Simulation summary

Formula  Space group  System  Functional  Remark  E$_{f}$ [eV]
Ag$_{2}$Al  P$\bar{6}$2m  neutral vacancy on the Al sublattice (site 2 of 2), 27-site supercell, μ_Al at the Al-rich limit  PET-OMAD-S (machine-learned potential)  -  0.76
Ba$_{6}$Bi$_{3}$O$_{2}$  I4/mmm  neutral interstitial O, supercell size: 33 atoms, reference: pure elements  BEEF-vdW  doubtful: it includes the strain energy of another functional's geometry  -2.32